formula, space group, case, functional, "distance from the Ir atom to its nearest neighbour, N (charge -2) [Å]", displacement of the Ir atom from the lattice site (charge -2) [Å], "distance from the Ir atom to its nearest neighbour, N (charge -3) [Å]", displacement of the Ir atom from the lattice site (charge -3) [Å], "distance from the Ir atom to its nearest neighbour, N (charge -4) [Å]", displacement of the Ir atom from the lattice site (charge -4) [Å]
Al7BN8, Cm, "Ir at the Al position, atomically ordered alloy, substitution at the 4b Wyckoff site, 4 neighbouring N atoms, average site–N distance 1.90 Å", DD-RSH-CAM, 2.09, 0.50, 2.10, 0.57, 2.11, 0.70